Calculated properties

* TiSi2AsPS2 in Pnma, #62, (1 0 0) facet: r2SCAN meta-GGA surface energy 0.04 J/m2
* VBiO4 in P-4, #81, (0 0 1) facet: r2SCAN meta-GGA surface energy 0.34 J/m2